Simulation summary

r2SCAN gives CdHgSSe [Ima2] ((001) in-plane biaxial strain of +2%) a mean atomic volume of 27.7 Å³/atom.